DFT results

- Cr3Te4 [#148]: MS1 volume 22 Å³ per atom
- PbCdSe2 [#12], on the lattice of PbHgSe2: DFT-HSE06 calculated band gap 0.7 eV
- Rb2KAs [#194]: DFT (LDA) density of states within about 0.2 eV of the Fermi level 0.742 states/eV per atom
- TiZnAu [#107]: DFT (LDA) magnetic moment 0.0 μB per atom
- HfZr2Pt2NiAl3 [Ima2]: OFR2 calculated band gap 0.0 eV
- Zn4O3S [#121], +1.6% uniaxial strain along [110], other dimensions held: DFT-PBEsol electron effective mass 0.12 electron masses
- COTe [#160]: HSE06+D3 electron effective mass 1.14 electron masses
- ordered Sn0.5Ge0.5O [#7], -0.5% biaxial strain in the (010) plane: r2SCAN+rVV10 volume 17 Å³ per atom
- CaNbVO6 [#8], +4.5% shear strain between [010] and [100]: DFT-r2SCAN (remark: doubtful: two programs disagree under PBEsol) reflectance at 589 nm 17.09 %, extinction coefficient at 193 nm 1.261
- ordered Sc0.4In0.4Ga0.2N [#160]: DFT-PBEsol formation energy -0.8 eV per atom
- chalcopyrite AgAlSe2, +1% uniaxial strain along [001], other dimensions held: DFT-PBEsol calculated band gap 1.0 eV; vs measured: unstrained AgAlSe2 (chalcopyrite, I-42d): band gap = 2.55 eV
- K3TeO3F3 [R3], +3% biaxial strain in the (0001) plane: DFT-HSE06 calculated band gap 4.6 eV
- Zn2InBi2 [I4/mmm]: DFT-HSE06 (remark: without LO-TO splitting) highest zone-center phonon 150 cm⁻¹
- OsO2F4 [#169], +1.5% biaxial strain in the (0001) plane, other dimensions held: r2SCAN+D3(BJ) electron effective mass 4.19 electron masses
- BaCaSbH [#186]: MACE-MPA-0 (machine-learned potential) (remark: without LO-TO splitting) highest zone-center phonon 900 cm⁻¹
- TaTi [#129], +3% biaxial strain in the (100) plane: DFT-r2SCAN lattice constant c 6.662 Å, density 10.52 g/cm³, mean distance to the nearest neighbour 2.842 Å, shortest distance from Ta to its first shell of neighbours 2.837 Å, longest distance from Ta to its first shell of neighbours 3.411 Å, strain normal to the (100) plane -3.732 %